{"compound": "Mg2Rh5GeSi2", "space_group": "P4/mbm, tetragonal", "method": "DFT (r2SCAN)", "σ_abs/V for a small spherical nanoparticle in water at λ = 400–700 nm [μm²/μm³]": 17, "σ_abs/V for a small spherical nanoparticle in water at λ = 700–1350 nm [μm²/μm³]": 5.5}
{"compound": "Sr2Au4Ge3Bi", "space_group": "P-4m2, tetragonal", "method": "DFT (r2SCAN)", "σ_abs/V for a small spherical nanoparticle in water at λ = 400–700 nm [μm²/μm³]": 19, "σ_abs/V for a small spherical nanoparticle in water at λ = 700–1350 nm [μm²/μm³]": 7.3}